When Cd3ZnSSe3 (Pm) (+2.4% biaxial strain in the (001) plane, other dimensions held) is calculated with GGA-PBE, the average nearest-neighbor distance is 2.572 angstrom, the shortest bond length from Zn to its first coordination sphere is 2.399 angstrom and the longest Zn–X distance (X = first-shell neighbor) is 2.599 angstrom.
When HfZrFe₂Si₂ (P6̄2m) is calculated with GGA-PBE, the magnetization M is 0.23 Bohr magnetons per atom.